{"compound": "AgCuC2", "space_group": "C2/m", "method": "AM05", "DOS near EF (about ±0.2 eV) [states/eV per atom]": 0.348, "Fermi velocity averaged over the Fermi surface [10⁵ m/s]": 6.289}
{"compound": "rock-salt CaTe", "space_group": "Fm-3m", "system": "+4.5% biaxial strain in the (110) plane, other dimensions held", "method": "MACE-MPA-0+D3(BJ) (machine-learned potential)", "strain energy [meV atom⁻¹]": 34.24, "average in-plane normal stress (+ tensile, − compressive) [GPa]": 3.512}
{"compound": "rock-salt CaO", "space_group": "Fm-3m", "system": "+0.8% biaxial strain in the (111) plane", "method": "HSE06+BSE", "binding energy of the lowest zero-momentum exciton [eV]": 0.489, "first bright exciton energy EX [eV]": 5.117, "index of refraction n at a wavelength of 589 nm accounting for electron-hole attraction": 2.044, "experimental value": "unstrained CaO (Fm-3m): refractive index = 1.838 (free lime in clinker)"}
{"compound": "tetragonal Mg2YPt2", "space_group": "I4/mmm, #139", "method": "LDA", "V/N [Å³/atom]": 19}
{"compound": "tetragonal ordered Si0.5Ge0.5", "space_group": "P-4m2, #115", "system": "+2% [100] uniaxial strain", "method": "Tersoff (force field)", "strain energy [meV atom⁻¹]": 3.796, "applied uniaxial stress (σ > 0 for tension) [GPa]": 2.870}
{"compound": "PdNi2Zn", "space_group": "P4/mmm", "method": "r²SCAN+rVV10", "formation energy [eV/atom]": -0.2}
{"compound": "monoclinic Sr2CAs2BrI", "space_group": "Cm, #8", "method": "PBEsol", "orientationally averaged effective hole mass (harmonic average) [m0]": 0.455}
{"compound": "hexagonal Ag3Si", "space_group": "P63/mmc, #194", "method": "PBEsol", "V/N [Å³/atom]": 16}